Calculated properties

Calculations on Ru substituting for Co at the coincidence interface of Si-terminated CoSi2(111) with Ta-terminated WC-type TaN(0001) (solute in place of Co, 1.8 Å away from the interface plane, areal density one solute per 0.86 nm², 7:12 cell matching, rotation angle 10.9°, TaN in-plane strains of -2.2% and -2.2%) with r²SCAN (remark: not checked against measurements; an idealized interface, with no sites tried inside the TaN) yield a bulk-to-segregation-site energy difference for the solute, substitutional in bulk CoSi2 as reference (negative = exothermic segregation) of -0.87 eV.